At the GGA-PBEsol level, a substitutional bismuth impurity at the molybdenum site (Bi(Mo)) in Cr3Si-type AlMo₃ (doped with 4.17% bismuth) shows a DOS near EF (about ±0.4 eV) of 0.540 states/eV per atom.

According to GGA-PBEsol, InCu₄Au₄ [I4/m] has a DOS near EF (about ±0.2 eV) of 0.262 states/eV per atom.

At the r²SCAN level, ordered BaSe₀.₇₅Te₀.₂₅ [Pmmm] shows a cell length a of 4.766 Å, a length of lattice vector b of 6.769 Å, a unit-cell parameter c of 9.558 Å, a density of 4.921 g/cc, an average nearest-neighbor distance of 3.337 Å and an average distance between Ba and its 6 nearest neighbours of 3.379 Å.

At the GGA-PBEsol level, TiMo2 [I4/mmm] shows a DOS near EF (about ±0.2 eV) of 0.779 states/eV per atom, an average vF of 4.964 10⁵ m/s, a polycrystalline shear modulus in the Voigt-Reuss-Hill approximation of 94.78 GPa, a Young's modulus (Voigt–Reuss–Hill average) of 247.2 GPa, a C11 of 413.1 GPa and a C12 of 106.6 GPa.

At the GGA-PBEsol level, Ag₂HPS₄ [P1] shows a heat of formation of -0.19 eV per atom.

At the r²SCAN level, Al₂PdLaGe [C2] shows a cell length a of 5.973 Å, a length of lattice vector b of 11.03 Å, a unit-cell parameter c of 4.113 Å, a density of 6.284 g/cc, an average nearest-neighbor distance of 2.672 Å and an average distance between Al and its 4 nearest neighbours of 2.562 Å.

At the r²SCAN level, the (11-20) face of ordered Mg₀.₅Hg₀.₅Te [P3m1] (film thickness 4.6 Å) shows an electron affinity of 3.34 eV.

At the PBEsol0 level, AlIn5Sb6 [P31m] shows a volume of 32.7 A^3/atom.

At the GGA-PBEsol level, Ag substituting for Ir (site 1 of 2) in Zr2MnIr2CuAl2 [P-4m2] (1 in 8) shows a substitution energy E_sub of 2.31 eV.

According to r²SCAN, InIr₂Sc₄ [C2/m] has a volume of 20.0 A^3/atom.

According to r2SCAN+SOC, a substitutional cadmium impurity at the tungsten site (Cd(W)) in MnP-type tungsten monophosphide [Pnma] (1-in-16 replacement) has a DOS near EF (about ±0.4 eV) of 0.439 states/eV per atom.

According to r²SCAN, AgNi2Cu2 [Fmm2] has a DOS near EF (about ±0.4 eV) of 0.675 states/eV per atom, a spin polarisation near the Fermi level of -55.26 % and a largest local spin magnetic moment μ_spin of 0.741 μ_B.